## amorphous ternary oxide containing indium and zinc in a mole ratio of 1 to 3, O atom (bonded to 2 In and 2 Zn; 3.73 Å from the defect) at interstitial H (charge +1; as a hydroxyl; nearest metals Zn at 2.4 Å, Zn at 2.4 Å, Zn at 2.4 Å, In at 2.5 Å and In at 2.7 Å)
LAK on r2SCAN geometries results
remark: such values missed their lab check; a learned potential made the glass
¹⁷O quadrupole coupling C_Q (eQV_zz/h): 0.98 MHz

## amorphous InGaZnO4, O atom (bonded to 1 In, 1 Ga and 1 Zn at 1.83 to 2.14 Å), pristine structure from quench run 8
LAK on r2SCAN geometries results
remark: such values missed their lab check; a learned potential made the glass
¹⁷O quadrupole coupling C_Q (eQV_zz/h): 4.40 MHz